formula; system; functional; remark; ΔH_298 with respect to the isolated reactants [kJ mol⁻¹]
reactant complex of the gas-phase protolysis Ir(Me-amd)(CO)2 + HCOOH → Ir(HCOO)(CO)2 + HMe-amd; "singlet; HMe-amd: N,N'-dimethylacetamidine, Me-amd: N,N'-dimethylacetamidinate"; PW6B95-D3(BJ)//ωB97X-D3(BJ); not checked against measurements; -37.2
product complex of the gas-phase protolysis Rh(cod)Cp + PH3 → Rh(PH2)(cod) + CpH; "singlet; cod: 1,5-cyclooctadiene"; PBE0-D3(BJ)//ωB97X-D3(BJ); not checked against measurements; 46.5
HfI4···(CH3)3CNH2 reactant complex on the gas-phase protonolysis pathway to Hf((CH3)3CNH)I3 + HI; singlet; PBE0-D3(BJ)//ωB97X-D3(BJ); not checked against measurements; -87.9
the reactant complex of the gas-phase ligand exchange WHCl4 + AlH3 → WH2Cl3 + AlH2Cl; doublet; PBE0-D3(BJ)//ωB97X-D3(BJ); "not checked against measurements; strong spin-orbit coupling is left out"; -120.9